Simulation summary

With r2SCAN, we obtain for the (0001) surface of Cr3Fe (R-3m) (4.8 Å film) (remark: doubtful) a mean density of states in a window of roughly ±0.2 eV centred on EF of 0.974 states/eV per atom, a spin polarization near the Fermi level of 38.87 % and a maximum site-projected spin moment of 3.565 μB. With LDA, we obtain for Lu4Te2SeS (P2/m) a calculated band gap Eg of 0.0 eV. Calculations on the (110) surface of MnCu2Ga (Fm-3m) (4.1 Å film) with SevenNet-0 (machine-learned potential) yield a surface energy γ of 1.1 J/m2. Calculations on the (11-20) surface of AlCu₄Ag₂ (R3m, no. 160) (film 5.5 angstroms in thickness) with EAM (force field) yield a surface energy γ of 1.3 J/m2. With r2SCAN+rVV10, we obtain for Y2Ni3MnGe4 (C222) (remark: not the ground state) a mean density of states in a window of roughly ±0.4 eV centred on EF of 0.454 states/eV per atom, a spin polarization near the Fermi level of -1.21 % and a maximum site-projected spin moment of 3.704 μB. With HSE06, we obtain for the (100) surface of Zn₂Rh₅Ti (I4/mmm, no. 139) (film 5.9 angstroms in thickness) a mean density of states in a window of roughly ±0.2 eV centred on EF of 0.711 states/eV per atom. With HSE06, we obtain for the neutral P vacancy (next to 4 Ga) in AlGa₄P₂As₃ (P1, no. 1) (supercell size: 30 atoms) a calculated largest Eg near the Fermi energy of 0.490 eV and a calculated energy separation between the highest filled and lowest empty states of 0.000 eV. With r2SCAN+D3(BJ), we obtain for NbZr₂Te₆ (C2/m, no. 12) a cell volume per atom of 30 Å3/atom.